When an F atom (bonded to C; one of 6 alike) of intact adsorbed hexafluoroacetylacetone (enol) on (0001) face of ruthenium with 25% of its hcp hollows filled by oxygen in a 2×2 superstructure (areal coverage of 0.99 per square nanometer) is calculated with PBEsol ΔSCF on r2SCAN+rVV10 geometries (remark: its lab check passed, but had no case like this), the core-level F 1s binding energy (from the Fermi level, calibrated to one measured line) is 687.23 eV.

We ran PBEsol ΔSCF on r2SCAN+rVV10 geometries on an F atom (bonded to Si of the surface) of reacted BF3 (split into BF2 (on Si) and F (on Si)) on clean Si(100)-p(2×2) surface with asymmetric dimers (areal coverage of 0.85 per square nanometer) (remark: its lab check passed, but had no case like this; other products may be lower) and found that its core-level F 1s binding energy (from the vacuum level of the adsorbate-free surface, calibrated to one measured line) is 690.53 eV.

When an F atom (bonded to I, and to Cu of the surface; F-I 2.01 Å, F-surface Cu 2.27 Å; one of 2 alike) of intact adsorbed IF5 on clean Cu(111) surface (areal coverage of 1.14 per square nanometer) is calculated with r2SCAN ΔSCF on r2SCAN+rVV10 geometries (remark: its lab check passed, but had no case like this; partly dissociated, with a bond stretched by over 18%), the core-level F 1s binding energy (from the Fermi level, calibrated to one measured line) is 683.70 eV.

We ran RPBE ΔSCF on r2SCAN+rVV10 geometries on an F atom (bonded to 3 Mo of the surface) of reacted HF (split into F (on Mo) and H (on Mo)) on Mo(110), with half a layer of O in threefold hollows (2×1) (coverage 0.89 per nm²) (remark: its lab check passed, but had no case like this; other products may be lower) and found that its core-level F 1s binding energy (from the Fermi level, calibrated to one measured line) is 684.67 eV.

When an F atom (in F5W; bonded to W, and to W of the surface; one of 4 alike) of the adsorbed product of the step WF6 → WF5* + F* on clean W(110) surface (areal coverage of 0.88 per square nanometer) is calculated with RPBE ΔSCF on r2SCAN+rVV10 geometries (remark: its lab check passed, but had no case like this; the product may have lower forms), the core-level F 1s binding energy (from the Fermi level, calibrated to one measured line) is 684.48 eV.

We ran HSE06 ΔSCF on r2SCAN+rVV10 geometries on a surface F atom (bonded to 2 In; level with the surface's top heavy atom; one of 3 alike) of fluorinated bixbyite In2O3(111) slab with 3.4 bridge-site F atoms per nm² of surface (remark: its lab check passed, but had no case like this) and found that its core-level F 1s binding energy (from the vacuum level, calibrated to one measured line) is 689.19 eV.

When an F atom (bonded to Si; accepting an H bond from O; one of 2 alike) of intact adsorbed SiF2 on hydroxyl-covered (0001) face of alpha-Al2O3 bearing 15.3 bridged OH groups per square nanometre (areal coverage of 0.73 per square nanometer) is calculated with r2SCAN ΔSCF on r2SCAN+rVV10 geometries (remark: its lab check passed, but had no case like this), the core-level F 1s binding energy (from the vacuum level of the adsorbate-free surface, calibrated to one measured line) is 689.97 eV.

We ran PBEsol ΔSCF on r2SCAN+rVV10 geometries on an F atom (bonded to C; one of 3 alike) of intact adsorbed CF3COOH on a-HfO2 (6.7 OH/nm²) (areal coverage of 0.84 per square nanometer) (remark: its lab check passed, but had no case like this; one small patch, and a learned potential made the glass; at best metastable, as a reacted form is lower; a bond of the surface opens) and found that its core-level F 1s binding energy (from the vacuum level of the adsorbate-free surface, calibrated to one measured line) is 692.50 eV.

We ran r2SCAN ΔSCF on r2SCAN+rVV10 geometries on an F atom (in CF2; bonded to C; one of 2 alike) of reacted CF3 (split into CF2 (on Ni) and F (on Al)) on clean (110)-oriented NiAl surface (areal coverage of 1.08 per square nanometer) (remark: its lab check passed, but had no case like this; other products may be lower) and found that its core-level F 1s binding energy (from the Fermi level, calibrated to one measured line) is 686.89 eV.

When an F atom (bonded to Al of the surface) of reacted SiF4 (split into F3Si (on Al and N) and F (on Al)) on clean (10-10)-oriented AlN surface (areal coverage of 1.08 per square nanometer) is calculated with HSE06 ΔSCF on r2SCAN+rVV10 geometries (remark: its lab check passed, but had no case like this; other products may be lower), the core-level F 1s binding energy (from the vacuum level of the adsorbate-free surface, calibrated to one measured line) is 689.86 eV.

We ran r2SCAN ΔSCF on r2SCAN+rVV10 geometries on an F atom (in C2H6FSi; bonded to Si, and to Ru of the surface) of reacted SiMe3F (split into C2H6FSi (on Ru) and CH3 (on Ru)) on clean (110)-oriented RuAl surface (areal coverage of 1.00 per square nanometer) (remark: its lab check passed, but had no case like this; other products may be lower) and found that its core-level F 1s binding energy (from the Fermi level, calibrated to one measured line) is 685.11 eV.

We ran r2SCAN ΔSCF on r2SCAN+rVV10 geometries on an F atom (bonded to Si of the surface; accepting an H bond from O) of reacted XeF2 (split into FXe (on O) and F (on Si)) on a-SiO2 (4.1 OH/nm²) (areal coverage of 0.69 per square nanometer) (remark: its lab check passed, but had no case like this; one small patch, and a learned potential made the glass; the surface is metastable, as it has a lower form; other products may be lower) and found that its core-level F 1s binding energy (from the vacuum level of the adsorbate-free surface, calibrated to one measured line) is 693.06 eV.